Mn4Pt2CuAg in C222 / vdW-DF (remark: not the ground state; doubtful: it includes the strain energy of another functional's geometry) / mixing energy relative to Mn2PtCu and Mn2PtAg in the I-4m2 structure: 10.52 meV/atom